DFT results

## N at the Σ3 (112) symmetric tilt boundary with a [1-10] tilt axis in fcc rhodium, interstitial solute, N/A = 5.65 nm⁻²
PBEsol + Landauer transport results
remark: the same calculation in r2SCAN missed its lab check on pure metals' clean boundaries; the solute changed the boundary's structure; may not be converged
specific resistance added to the clean boundary's: 0.063 fΩ m²
specific resistance: 0.449 fΩ m²
mean electron reflection probability: 50.7 %
Landauer conductance per area: 1.131 ×10¹⁵ S/m²

## interstitial N at the asymmetric 52.2° grain boundary (3 -4 0)/(2 -11 10) (Σ75) in fcc Cu, site ranked 2 of 90 from the most stable by a learned potential, 1.04 solute atoms per nm²
r²SCAN + Landauer transport results
remark: this method missed its lab check on pure metals' clean boundaries; may depend on the cell's size
specific resistance added to the clean boundary's: 0.109 fΩ m²
specific resistance: 0.304 fΩ m²
mean electron reflection probability: 26.2 %
Landauer conductance per area: 0.8616 ×10¹⁵ S/m²

## Co at the (11-23)[1-100] symmetric tilt boundary in hexagonal close-packed Ru, Ru-site substitution, solute areal density 1.21 nm⁻²
r²SCAN + Landauer transport results
remark: this method missed its lab check on pure metals' clean boundaries; what a magnetic solute adds depends strongly on the functional; the functionals differ on the solute's moment; may not be converged
specific resistance added to the clean boundary's: 0.009 fΩ m²
specific resistance: 0.659 fΩ m²
mean electron reflection probability: 53.4 %
Landauer conductance per area: 0.8113 ×10¹⁵ S/m²

## N_i at the Σ9(221)[1-10] STGB in RuAl (CsCl type), with 3.75 solute atoms per square nanometre
r²SCAN + Landauer transport results
remark: this method missed its lab check on pure metals' clean boundaries; may not be converged
specific resistance added to the clean boundary's: 0.486 fΩ m²
specific resistance: 1.34 fΩ m²
mean electron reflection probability: 64.8 %
Landauer conductance per area: 0.4852 ×10¹⁵ S/m²

## C at the asymmetric 31° grain boundary (-5 -3 4)/(-3 2 1) in θ-CuAl2, lowest-energy configuration found, 3.63 solute atoms/nm²
r²SCAN + Landauer transport results
remark: this method missed its lab check on pure metals' clean boundaries; the solute changed the boundary's structure; a lower structure may exist
specific resistance added to the clean boundary's: 0.234 fΩ m²
specific resistance: 1.23 fΩ m²
mean electron reflection probability (incident from the (-5 -3 4) grain): 54.6 %
mean electron reflection probability (incident from the (-3 2 1) grain): 53.1 %
Landauer conductance per area: 0.4370 ×10¹⁵ S/m²

## Cu at the Σ3 (112) symmetric tilt boundary with a [1-10] tilt axis in fcc iridium, Ir-site substitution, solute areal density 2.76 nm⁻²
r²SCAN + Landauer transport results
remark: this method missed its lab check on pure metals' clean boundaries; may not be converged
specific resistance added to the clean boundary's: 0.162 fΩ m²
specific resistance: 0.737 fΩ m²
mean electron reflection probability: 59.6 %
Landauer conductance per area: 0.8083 ×10¹⁵ S/m²

## Co at the Σ3 (111)[1-10] symmetric tilt grain boundary in bcc W, interstitial, 5.75 solute atoms per nm²
LAK + Landauer transport results
remark: the same calculation in r2SCAN missed its lab check on pure metals' clean boundaries; may not be converged
specific resistance added to the clean boundary's: -0.23 fΩ m²
specific resistance: 1.44 fΩ m²
mean electron reflection probability: 51.5 %
Landauer conductance per area: 0.3576 ×10¹⁵ S/m²

## B on the Si site at the (110) twin boundary in MnP-type NiSi, with 2.94 solute atoms per square nanometre
LAK + Landauer transport results
remark: the same calculation in r2SCAN missed its lab check on pure metals' clean boundaries; may not be converged
specific resistance added to the clean boundary's: 0.1 fΩ m²
specific resistance: 1.28 fΩ m²
mean electron reflection probability: 43.5 %
Landauer conductance per area: 0.3390 ×10¹⁵ S/m²

## W substituting for Si at the Σ11 (113)[1-10] symmetric tilt grain boundary in fluorite CoSi2, with 2.13 solute atoms per square nanometre
PBEsol + Landauer transport results
remark: the same calculation in r2SCAN missed its lab check on pure metals' clean boundaries; may not be converged
specific resistance added to the clean boundary's: 2 fΩ m²
specific resistance: 3.87 fΩ m²
mean electron reflection probability: 75.8 %
Landauer conductance per area: 0.1958 ×10¹⁵ S/m²

## interstitial B at the Σ5 (210)[001] symmetric tilt grain boundary in L12 Al3Sc, 2.68 solute atoms per nm²
PBEsol + Landauer transport results
remark: the same calculation in r2SCAN missed its lab check on pure metals' clean boundaries; the solute changed the boundary's structure; may not be converged
specific resistance added to the clean boundary's: 0.44 fΩ m²
specific resistance: 1.92 fΩ m²
mean electron reflection probability: 52.6 %
Landauer conductance per area: 0.2742 ×10¹⁵ S/m²

## bcc Mo Σ3 (112)[1-10] coherent twin boundary with H at the boundary, interstitial solute, N/A = 1.37 nm⁻²
PBEsol + Landauer transport results
remark: the same calculation in r2SCAN missed its lab check on pure metals' clean boundaries
specific resistance added to the clean boundary's: 0.003 fΩ m²
specific resistance: 0.645 fΩ m²
mean electron reflection probability: 44.4 %
Landauer conductance per area: 0.6892 ×10¹⁵ S/m²

## Zn substituting for Ti at the (011) twin boundary in C54 TiSi2, 3.53 solute atoms per nm², with a the shortest axis and c the longest
r²SCAN + Landauer transport results
remark: this method missed its lab check on pure metals' clean boundaries; may not be converged
specific resistance added to the clean boundary's: 2.1 fΩ m²
specific resistance: 2.92 fΩ m²
mean electron reflection probability: 64.1 %
Landauer conductance per area: 0.2193 ×10¹⁵ S/m²

## N_i at the Σ9(221)[1-10] STGB in NiAl (CsCl type), with 4.06 solute atoms per square nanometre
r²SCAN + Landauer transport results
remark: this method missed its lab check on pure metals' clean boundaries; a lower structure may exist; may not be converged
specific resistance added to the clean boundary's: 0.54 fΩ m²
specific resistance: 1.66 fΩ m²
mean electron reflection probability: 63.7 %
Landauer conductance per area: 0.3845 ×10¹⁵ S/m²

## interstitial O at the (112)[1-10] symmetric tilt grain boundary in C11b MoSi2, with 4.89 solute atoms per square nanometre
LAK + Landauer transport results
remark: the same calculation in r2SCAN missed its lab check on pure metals' clean boundaries; may not be converged; sensitive to the cell, as the crystal has few channels
specific resistance added to the clean boundary's: -5.7 fΩ m²
specific resistance: 10.7 fΩ m²
mean electron reflection probability: 55.5 %
Landauer conductance per area: 0.05186 ×10¹⁵ S/m²